Computed values

formula & system & functional & remark & ¹⁷O quadrupole coupling constant (C_Q) [MHz] \\
\hline
a-InGaZnO$_4$ & O atom (bonded to 3 In and 1 Zn; to 4 In without the defect; 3.52 Å from the defect) at an O vacancy (charge +2; the missing O was bonded to 2 In and 2 Zn; nearest metals Zn at 2.0 Å, In at 2.2 Å, In at 2.5 Å, Zn at 2.6 Å and Ga at 3.1 Å) & LAK on r²SCAN geometries & such values missed their lab check; a learned potential made the glass; includes a lasting rearrangement of the glass; the sign means little, as η is near 1 & 2.18 \\